Simulation summary

Compound & System & Functional & Remark & ⁶⁷Zn quadrupole coupling C_Q (eQV_zz/h) [MHz] \\
\hline
non-crystalline InGaZnO$_4$ formed by cooling at 270 kelvin per picosecond & Zn atom (bonded to 5 O at 1.88 to 2.24 Å), non-defective cell, melt-quench realization 1 & HSE06 on r2SCAN geometries & such values missed their lab check; a learned potential made the glass & -24.3 \\